Simulation summary

Task: estimate the DFT (r2SCAN) result for an In atom (neighbours O at 2.04, 2.08, 2.09, 2.13 and 2.16 Å; nearest metal Ga at 2.89 Å; 4.88 Å from the defect) at an O vacancy (charge +1; the missing O was bonded to 1 In, 1 Ga and 1 Zn; nearest metals Ga at 1.7 Å, In at 2.0 Å, Zn at 2.5 Å, Ga at 3.2 Å and Ga at 3.5 Å) in a-InGaZnO (In:Ga:Zn = 1:4:1) (remark: a learned potential made the glass; this form is never the stable one in HSE06).
Answer: s-orbital spin population in the atom's PAW sphere 0.002 electrons, p-projected spin density integrated over the atomic PAW sphere 0.001 electrons and atomic d spin population ρ_d within the PAW radius 0.001 electrons

Q: What does LAK on r²SCAN geometries give for a Ga atom (neighbours O at 1.80, 1.81 and 1.91 Å; nearest metal Ga at 2.97 Å; 1.84 Å from the defect) with the most spin in its sphere at an O vacancy (charge +1; the missing O was bonded to 1 In and 2 Ga; nearest metals In at 1.7 Å, Ga at 1.8 Å, Ga at 2.3 Å, Ga at 3.2 Å and Ga at 3.6 Å) in low-density a-InGaZnO4 model with ρ = 4.75 g·cm⁻³ (remark: a learned potential made the glass; this form is never the stable one in HSE06)?
A: The s-orbital spin population in the atom's PAW sphere is 0.063 electrons, the p-projected spin density integrated over the atomic PAW sphere is 0.078 electrons and the atomic d spin population ρ_d within the PAW radius is 0.009 electrons.

Q: What does LAK on r²SCAN geometries give for a Zn atom (neighbours O at 1.97, 1.97, 2.01 and 2.13 Å; H at 1.83 Å; nearest metal Ga at 2.85 Å; 1.83 Å from the defect) at interstitial H (charge 0; as H on metal; nearest metals Zn at 1.8 Å, Zn at 2.3 Å, Ga at 2.5 Å, Ga at 2.9 Å and Ga at 3.1 Å) in amorphous gallium-zinc oxide (5:1 Ga:Zn) (remark: a learned potential made the glass; this form is never the stable one in HSE06)?
A: The s-orbital spin population in the atom's PAW sphere is -0.008 electrons, the p-projected spin density integrated over the atomic PAW sphere is 0.002 electrons and the atomic d spin population ρ_d within the PAW radius is 0.055 electrons.

Q: What does DFT (r2SCAN) give for a Zn atom (neighbours O at 1.88, 1.90 and 2.08 Å; H at 1.76 Å; nearest metal Zn at 2.69 Å; 1.76 Å from the defect) at an O vacancy holding two H (charge +1; as two H on metals; the missing O was bonded to 4 Zn; nearest metals Zn at 1.8 Å, Zn at 2.1 Å, Zn at 2.5 Å, Zn at 2.8 Å and Ga at 3.4 Å) in amorphous In-Ga-Zn oxide (In:Ga:Zn = 1:3:6) (remark: a learned potential made the glass; the structure isn't a minimum in HSE06; this form is never the stable one in HSE06)?
A: The s-orbital spin population in the atom's PAW sphere is -0.005 electrons, the p-projected spin density integrated over the atomic PAW sphere is 0.006 electrons and the atomic d spin population ρ_d within the PAW radius is 0.033 electrons.

Q: What does LAK on r²SCAN geometries give for a Zn atom (neighbours O at 1.87, 1.91 and 2.00 Å; nearest metal Zn at 2.87 Å; 4.93 Å from the defect) at an O vacancy holding one H (charge 0; as H on metal; the missing O was bonded to 4 Zn; nearest metals Zn at 1.8 Å, Zn at 1.8 Å, Zn at 2.2 Å, Zn at 2.7 Å and Zn at 3.3 Å) in amorphous gallium-zinc oxide (1:5 Ga:Zn) (remark: a learned potential made the glass; it may ionize in a larger cell; this form is never the stable one in HSE06)?
A: The s-orbital spin population in the atom's PAW sphere is 0.003 electrons, the p-projected spin density integrated over the atomic PAW sphere is 0.001 electrons and the atomic d spin population ρ_d within the PAW radius is 0.001 electrons.

Task: estimate the DFT (r2SCAN) result for a Ga atom (neighbours O at 1.82, 1.83 and 1.84 Å; nearest metal Ga at 2.67 Å; 1.9 Å from the defect) with the most spin in its sphere at an O vacancy (charge +1; the missing O was bonded to 2 Ga and 1 Zn; nearest metals Ga at 1.9 Å, Ga at 1.9 Å, Zn at 2.8 Å, Ga at 3.2 Å and Ga at 3.3 Å) in amorphous In-Ga-Zn oxide (In:Ga:Zn = 1:3:2) (remark: a learned potential made the glass; this form is never the stable one in HSE06).
Answer: s-orbital spin population in the atom's PAW sphere 0.055 electrons, p-projected spin density integrated over the atomic PAW sphere 0.094 electrons and atomic d spin population ρ_d within the PAW radius 0.015 electrons

Task: estimate the LAK on r²SCAN geometries result for an O atom (neighbours Ga at 1.85 Å (which has 4 O), Zn at 1.92 Å (4 O), In at 2.08 Å (4 O); 3.16 Å from the defect) at an O vacancy holding one H (charge 0; as H on metal; the missing O was bonded to 1 In and 2 Ga; nearest metals Ga at 1.9 Å, In at 1.9 Å, Ga at 2.1 Å, Ga at 3.1 Å and Ga at 3.6 Å) in a-InGaZnO (In:Ga:Zn = 2:3:1) (remark: a learned potential made the glass; this form is never the stable one in HSE06).
Answer: s-orbital spin population in the atom's PAW sphere 0.006 electrons and p-projected spin density integrated over the atomic PAW sphere 0.045 electrons

Q: What does HSE06 on r²SCAN geometries give for a Ga atom (neighbours O at 1.87, 1.87 and 1.87 Å; nearest metal Ga at 2.75 Å; 4.92 Å from the defect) with the most spin in its sphere at an O vacancy (charge +1; the missing O was bonded to 3 Ga; nearest metals Ga at 1.5 Å, Ga at 2.2 Å, Ga at 2.6 Å, Zn at 3.3 Å and Ga at 3.3 Å) in amorphous gallium-zinc oxide (2:1 Ga:Zn) (remark: a learned potential made the glass; this form is never the stable one in HSE06)?
A: The s-orbital spin population in the atom's PAW sphere is 0.084 electrons, the p-projected spin density integrated over the atomic PAW sphere is 0.099 electrons and the atomic d spin population ρ_d within the PAW radius is 0.013 electrons.

Q: What does DFT (r2SCAN) give for an O atom (neighbours Zn at 1.93 Å (which has 3 O), Zn at 1.97 Å (4 O), Zn at 1.97 Å (4 O), In at 2.30 Å (6 O); 3.16 Å from the defect) at an O vacancy (charge +1; the missing O was bonded to 2 In and 3 Zn; nearest metals Zn at 1.9 Å, In at 2.2 Å, Zn at 2.4 Å, Zn at 2.6 Å and In at 2.6 Å) in amorphous indium-zinc oxide (1:1 In:Zn) (remark: a learned potential made the glass; it may ionize in a larger cell; this form is never the stable one in HSE06)?
A: The s-orbital spin population in the atom's PAW sphere is 0.004 electrons and the p-projected spin density integrated over the atomic PAW sphere is 0.046 electrons.

Task: estimate the HSE06 on r²SCAN geometries result for an O atom (neighbours Ga at 1.82 Å (which has 4 O), Ga at 1.90 Å (3 O), In at 2.14 Å (4 O); 2.92 Å from the defect) at an O vacancy (charge +1; the missing O was bonded to 3 Ga; nearest metals Ga at 1.9 Å, Ga at 2.1 Å, Ga at 2.3 Å, Ga at 3.3 Å and In at 3.4 Å) in amorphous In-Ga oxide (In:Ga = 1:1) (remark: a learned potential made the glass; the structure isn't a minimum in HSE06; it may ionize in a larger cell; this form is never the stable one in HSE06).
Answer: s-orbital spin population in the atom's PAW sphere 0.008 electrons and p-projected spin density integrated over the atomic PAW sphere 0.037 electrons

Task: estimate the HSE06 on r²SCAN geometries result for an O atom (neighbours In at 2.10 Å (which has 4 O), In at 2.24 Å (6 O), In at 2.44 Å (6 O), In at 2.46 Å (6 O); 3.37 Å from the defect) at an O vacancy (charge +1; the missing O was bonded to 4 In; nearest metals In at 2.1 Å, In at 2.2 Å, In at 2.6 Å, In at 2.6 Å and In at 3.7 Å) in a-InGaZnO (In:Ga:Zn = 3:1:1) (remark: a learned potential made the glass; the structure isn't a minimum in HSE06; it may ionize in a larger cell; this form is never the stable one in HSE06).
Answer: s-orbital spin population in the atom's PAW sphere 0.005 electrons and p-projected spin density integrated over the atomic PAW sphere 0.051 electrons

Q: What does HSE06 on r²SCAN geometries give for an In atom (neighbours O at 2.07, 2.13, 2.17, 2.17, 2.46 and 2.61 Å; nearest metal In at 3.27 Å; 4.53 Å from the defect) at interstitial H (charge 0; as H on metal; nearest metals Zn at 1.7 Å, Zn at 1.8 Å, Zn at 3.0 Å, In at 3.6 Å and In at 3.7 Å) in a-InGaZnO (In:Ga:Zn = 3:1:2) (remark: a learned potential made the glass; the structure isn't a minimum in HSE06; this form is never the stable one in HSE06)?
A: The s-orbital spin population in the atom's PAW sphere is -0.002 electrons, the p-projected spin density integrated over the atomic PAW sphere is 0.000 electrons and the atomic d spin population ρ_d within the PAW radius is 0.001 electrons.

Task: estimate the HSE06 on r²SCAN geometries result for a Zn atom (neighbours O at 1.93, 2.01 and 2.02 Å; H at 1.68 and 1.99 Å; nearest metal Zn at 2.65 Å; 1.68 Å from the defect) at an O vacancy holding two H (charge +1; as two H on metals; the missing O was bonded to 1 In and 3 Zn; nearest metals Zn at 1.8 Å, Zn at 1.9 Å, Zn at 2.1 Å, In at 2.6 Å and Ga at 3.2 Å) in a-InGaZnO (In:Ga:Zn = 1:1:4) (remark: a learned potential made the glass; this form is never the stable one in HSE06).
Answer: s-orbital spin population in the atom's PAW sphere -0.001 electrons, p-projected spin density integrated over the atomic PAW sphere 0.013 electrons and atomic d spin population ρ_d within the PAW radius 0.043 electrons

Q: What does LAK on r²SCAN geometries give for a Zn atom (neighbours O at 1.96, 1.97, 1.98 and 2.11 Å; H at 1.74 Å; nearest metal Zn at 2.90 Å; 1.74 Å from the defect) at interstitial H (charge 0; as H on metal; nearest metals Zn at 1.7 Å, In at 2.5 Å, Zn at 3.1 Å, In at 3.1 Å and In at 3.3 Å) in a-InGaZnO (In:Ga:Zn = 5:1:6) (remark: a learned potential made the glass; the structure isn't a minimum in HSE06; this form is never the stable one in HSE06)?
A: The s-orbital spin population in the atom's PAW sphere is -0.019 electrons, the p-projected spin density integrated over the atomic PAW sphere is -0.010 electrons and the atomic d spin population ρ_d within the PAW radius is 0.089 electrons.

Task: estimate the HSE06 on r²SCAN geometries result for an In atom (neighbours O at 2.10, 2.16, 2.18, 2.21, 2.23 and 2.45 Å; nearest metal Ga at 3.18 Å; 4.3 Å from the defect) at an O vacancy (charge +1; the missing O was bonded to 1 In and 2 Ga; nearest metals Ga at 1.8 Å, Ga at 2.0 Å, In at 2.3 Å, In at 3.3 Å and Ga at 3.5 Å) in amorphous indium-gallium oxide (1:2 In:Ga) (remark: a learned potential made the glass; it may ionize in a larger cell; this form is never the stable one in HSE06).
Answer: s-orbital spin population in the atom's PAW sphere 0.004 electrons, p-projected spin density integrated over the atomic PAW sphere 0.002 electrons and atomic d spin population ρ_d within the PAW radius 0.001 electrons

Q: What does DFT (r2SCAN) give for an O atom (neighbours Ga at 2.00 Å (which has 5 O), Zn at 2.15 Å (5 O), In at 2.16 Å (4 O), In at 2.44 Å (6 O); 3.36 Å from the defect) at an O vacancy (charge +1; the missing O was bonded to 3 In and 1 Zn; nearest metals In at 2.0 Å, Zn at 2.1 Å, In at 2.2 Å, In at 2.6 Å and Zn at 3.6 Å) in a-InGaZnO (In:Ga:Zn = 2:1:2) (remark: a learned potential made the glass; this form is never the stable one in HSE06)?
A: The s-orbital spin population in the atom's PAW sphere is 0.004 electrons and the p-projected spin density integrated over the atomic PAW sphere is 0.044 electrons.